Computed values

DFT-HSE06 predicts that the beryllium-scandium pair (Be_Si–Sc_Si) in 4H-SiC (4H polytype, charge -2, spin 1/2, on the hexagonal site of Si and the quasi-cubic site of Si, about Cs symmetry, nucleus: Sc with 5 C at 2.10 to 2.79 Å, part of the defect, 2.11 Å from the atom with the most spin) (remark: not checked against measurements) has a ⁴⁵Sc quadrupolar coupling constant CQ of 11.7 MHz and an electric field gradient asymmetry parameter of 0.40.